First-principles data

crystal & symmetry & method & result \\
\hline
Ta₃SeBr₄Cl₃ & P3m1 & r²SCAN+rVV10 & mean Bader basin volume (Ta) 13.8 Å³; mean Bader basin volume (Se) 27.5 Å³; mean Bader basin volume (Br) 30.5 Å³; mean Bader basin volume (Cl) 26.1 Å³ \\
CeZn₁₁ & I4₁/amd & r²SCAN & mean Bader basin volume (Ce) 21.7 Å³; mean Bader basin volume (Zn) 15.0 Å³ \\
Ca₄SiAs & P4/mmm & r²SCAN & mean Bader basin volume (Ca) 16.8 Å³; mean Bader basin volume (Si) 57.6 Å³; mean Bader basin volume (As) 51.0 Å³ \\
Tl₅SbS₆ & C2/m & r²SCAN+rVV10 & mean Bader basin volume (Tl) 24.9 Å³; mean Bader basin volume (Sb) 20.2 Å³; mean Bader basin volume (S) 25.8 Å³ \\
ordered Mg₀.₅Zn₀.₅TiPd₂ & R-3m & r²SCAN & mean Bader basin volume (Mg) 5.3 Å³; mean Bader basin volume (Ti) 10.0 Å³; mean Bader basin volume (Pd) 20.9 Å³; mean Bader basin volume (Zn) 12.4 Å³ \\
LiTi8O16 & P1 & r²SCAN+U & mean Bader basin volume (Li) 2.6 Å³; mean Bader basin volume (Ti) 7.0 Å³; mean Bader basin volume (O) 12.8 Å³ \\
CaGd₄O₇ & P-1 & r²SCAN & mean Bader basin volume (Ca) 12.3 Å³; mean Bader basin volume (Gd) 15.0 Å³; mean Bader basin volume (O) 15.3 Å³ \\
double perovskite Sr₂NiIrO₆ & P2₁/c & r²SCAN+U & mean Bader basin volume (Sr) 15.5 Å³; mean Bader basin volume (Ni) 8.3 Å³; mean Bader basin volume (Ir) 10.3 Å³; mean Bader basin volume (O) 12.0 Å³ \\
NbVNi₆ & Pmm2 & r²SCAN & mean Bader basin volume (Nb) 12.1 Å³; mean Bader basin volume (V) 9.3 Å³; mean Bader basin volume (Ni) 11.7 Å³ \\
Mn₁₃Ga₉ & C2/m & r²SCAN & mean Bader basin volume (Mn) 13.1 Å³; mean Bader basin volume (Ga) 17.2 Å³ \\
K₂TlInCl₆ & R3 & r²SCAN+rVV10 & mean Bader basin volume (K) 22.1 Å³; mean Bader basin volume (Tl) 31.2 Å³; mean Bader basin volume (In) 13.6 Å³; mean Bader basin volume (Cl) 34.9 Å³ \\
LiInSe₂ & R-3m & r²SCAN & mean Bader basin volume (Li) 4.1 Å³; mean Bader basin volume (In) 16.4 Å³; mean Bader basin volume (Se) 33.2 Å³ \\
UCoH₆ & R-3m & r²SCAN & mean Bader basin volume (U) 19.2 Å³; mean Bader basin volume (Co) 10.3 Å³; mean Bader basin volume (H) 5.4 Å³ \\
(NH₄)₂TiP₄O₁₃ & P-1 & r²SCAN+rVV10 & mean Bader basin volume (N) 15.4 Å³; mean Bader basin volume (H) 2.6 Å³; mean Bader basin volume (Ti) 6.7 Å³; mean Bader basin volume (P) 2.9 Å³; mean Bader basin volume (O) 16.1 Å³ \\
K₂NpS₄ & I4/mmm & r²SCAN+rVV10 & mean Bader basin volume (K) 22.6 Å³; mean Bader basin volume (Np) 16.9 Å³; mean Bader basin volume (S) 34.6 Å³ \\
Cs₃Rb₂NpF₉ & P-3m1 & r²SCAN+U & mean Bader basin volume (Cs) 40.3 Å³; mean Bader basin volume (Rb) 24.8 Å³; mean Bader basin volume (Np) 16.9 Å³; mean Bader basin volume (F) 19.2 Å³ \\